According to r2SCAN meta-GGA, the 151Eu Mössbauer spectrum of Eu$_{2}$VSbO$_{7}$ in Ima2 has a mean isomer shift against EuF3 of -4.1 mm/s.